Simulation summary

According to DFT (r2SCAN), Σ3 (111)[1-10] symmetric tilt grain boundary of CsCl-structured RuAl with substitutional Ni on Al sites (solute coverage of 6.49 nm⁻²) has a shortest Ni-Ru distance of 2.50 Å, a shortest Ni-Al distance of 2.98 Å, a Bader charge of the Ni solute of 0.06 e and an expansion normal to the boundary, relative to the clean one of -0.13 Å.